{"formula": "Janus MoSSe homobilayer with atomic sequence Se-Mo-S-S-Mo-Se and stacking sequence AbA BcB from bottom to top", "case": "at 1 GPa vertical pressure, sites listed from the bottom up, capitals for anions", "xc": "HSE06-D3(BJ) on r2SCAN+rVV10 geometries", "remark": "not checked against measurements", "electrostatic potential difference (vacuum above minus vacuum below) [mV]": -76.3}
{"formula": "AbA Ac-stacked BP on MoSSe, with the MoSSe atomic planes Se, Mo, S from the bottom up", "case": "stacking listed bottom to top, anions in uppercase, layers strained to a common in-plane lattice constant", "xc": "HSE06-D3(BJ) on r2SCAN+rVV10 geometries", "remark": "not checked against measurements", "electrostatic potential difference (vacuum above minus vacuum below) [mV]": -680.6}